[r2SCAN] IrSc2BiO8 (Cmmm): electron density of states mass = 12 m_e, effective density of conduction states at 300 K = 1e+21 per cm³, distance to the next conduction band of its spin = 0.04 eV, hole mass = 3.5 m_e, hole density of states mass = 6.0 m_e, effective density of valence states at 300 K = 3.7e+20 per cm³
[r²SCAN+U] Mo3Co2Cs2O12 (P2_12_12_1): electron density of states mass = 11 m_e, effective density of conduction states at 300 K = 9.1e+20 per cm³, distance to the next conduction band of its spin = 0.00 eV, hole density of states mass = 18 m_e, effective density of valence states at 300 K = 1.9e+21 per cm³, distance to the next valence band of its spin = 0.00 eV
[r2SCAN] RhAgF4 (Cmmm): electron density of states mass = 8.6 m_e, effective density of conduction states at 300 K = 6.4e+20 per cm³, distance to the next conduction band = 0.90 eV, hole mass = 2.2 m_e, hole density of states mass = 7.0 m_e, effective density of valence states at 300 K = 4.6e+20 per cm³
[r2SCAN] TmSrIO6 (P-31c): electron density of states mass = 0.68 m_e, effective density of conduction states at 300 K = 1.4e+19 per cm³, distance to the next conduction band = 0.35 eV, hole mass = 5.4 m_e, hole density of states mass = 8.2 m_e, effective density of valence states at 300 K = 5.9e+20 per cm³
[r²SCAN+rVV10] DyNdH2I4 (P-6m2): electron density of states mass = 4.3 m_e, effective density of conduction states at 300 K = 2.2e+20 per cm³, distance to the next conduction band = 0.37 eV, hole mass = 1.6 m_e, hole density of states mass = 2.3 m_e, effective density of valence states at 300 K = 8.8e+19 per cm³
[r²SCAN+rVV10] SnCdCs2I6 (Fm-3m): electron density of states mass = 0.50 m_e, effective density of conduction states at 300 K = 8.8e+18 per cm³, distance to the next conduction band = 2.90 eV, hole mass = 0.45 m_e, hole density of states mass = 1.7 m_e, effective density of valence states at 300 K = 5.4e+19 per cm³
[r2SCAN] orthorhombic W3Y2O12 (Pbcn): electron density of states mass = 3.1 m_e, effective density of conduction states at 300 K = 1.4e+20 per cm³, distance to the next conduction band = 0.00 eV, hole mass = 11 m_e, hole density of states mass = 11 m_e, effective density of valence states at 300 K = 8.7e+20 per cm³
[r2SCAN] Sb5P6O24 (P1): electron density of states mass = 6.5 m_e, effective density of conduction states at 300 K = 4.1e+20 per cm³, distance to the next conduction band of its spin = 1.73 eV, distance to the conduction bottom of the other spin = 1.76 eV, hole mass = 26 m_e, hole density of states mass = 9.6 m_e
[r²SCAN+rVV10] MgY2Se4 spinel: electron density of states mass = 0.39 m_e, effective density of conduction states at 300 K = 6.2e+18 per cm³, distance to the next conduction band = 0.50 eV, hole mass = 1.0 m_e, hole density of states mass = 2.3 m_e, effective density of valence states at 300 K = 8.8e+19 per cm³
[r2SCAN] PuBiNa2S4 (P2/m): electron density of states mass = 14 m_e, effective density of conduction states at 300 K = 1.4e+21 per cm³, distance to the next conduction band of its spin = 0.01 eV, hole density of states mass = 30 m_e, effective density of valence states at 300 K = 4.1e+21 per cm³, distance to the next valence band of its spin = 0.00 eV
[r²SCAN+rVV10] Sc2TmTl3Se6 (C2/m): electron density of states mass = 4.4 m_e, effective density of conduction states at 300 K = 2.3e+20 per cm³, distance to the next conduction band = 0.01 eV, hole mass = 0.27 m_e, hole density of states mass = 0.32 m_e, effective density of valence states at 300 K = 4.5e+18 per cm³
[r²SCAN+rVV10] Al2TlKBr8 (R-3): electron density of states mass = 8.7 m_e, effective density of conduction states at 300 K = 6.4e+20 per cm³, distance to the next conduction band = 0.22 eV, hole mass = 8.0 m_e, hole density of states mass = 17 m_e, effective density of valence states at 300 K = 1.7e+21 per cm³